Calculated properties

| Compound | Symmetry | Functional | Volume [Å³/atom] |
|---|---|---|---|
| Y6Sb3As2Se | C2/m | r2SCAN+rVV10 | 27 |
| BaSiH6 | #166 | r²SCAN | 11 |
| Pd5In2 | #62 | r²SCAN | 16 |
| AuSi | C2/m | r²SCAN | 19 |
| Mg2Hg2SF6 | Fd-3m | r²SCAN | 14 |
| Ir2In2Ga | #71 | r²SCAN | 18 |
| Ba2Ga3Si2 | #12 | r²SCAN | 26 |
| Sc8MgC4 | #12 | r²SCAN | 18 |
| Mg4Ag | #87 | r²SCAN | 21 |
| Rb4KZn3F12 | #229 | r²SCAN | 15 |
| WFe3Si2 | #123 | r²SCAN | 11 |
| Ba2HgBr6 | #14 | r2SCAN+rVV10 | 33 |
| C10H14N4O4S | Fdd2 | r2SCAN+rVV10 | 9 |
| In3CrF6 | P4/mnc | r2SCAN+U | 17 |
| Ba12InC18H4 | #12 | r2SCAN+rVV10 | 21 |
| TiV2Cr | #71 | r²SCAN | 14 |
| Na3LiCuTeO6 | #5 | r²SCAN | 11 |
| YNiZnGe2 | #119 | r²SCAN | 17 |
| KPaV2O8 | #164 | r²SCAN | 18 |
| NiHfTeO6 | #163 | r2SCAN+U | 12 |
| K3GdBr3Cl3 | #146 | r2SCAN+rVV10 | 34 |
| Fr2Np2O7 | #12 | r2SCAN+U | 20 |
| AlRuIrO6 | #163 | r²SCAN | 10 |
| La2Cu7Zn3 | #10 | r²SCAN | 16 |